Computed values

r2SCAN predicts that NiTcTi2 [Fm-3m, no. 225] has a rigidity modulus of 81 GPa and an E of 213 GPa. Boltzmann equation in the hybrid HSE06 gives aluminate sodalite Al6Sr4O12Se (temperature: 300) an average phonon broadening relative to mode frequency at 300 K from the BTE with the HSE06 hybrid functional of 3.54 %. r2SCAN gives huntite-type DyAl3B4O12 a formation energy of -3.1 eV atom⁻¹. r2SCAN gives Ca2InTaO6 [P21/c] (remark: without LO-TO splitting) a highest-frequency Γ mode without LO–TO splitting of 794 cm^-1.